First-principles data

Q: What does r²SCAN+rVV10 give for SrIn2I4 (C2/m) (-2.4% biaxial strain in the (010) plane) (remark: without LO-TO splitting)?
A: The top optical phonon is 141 cm-1.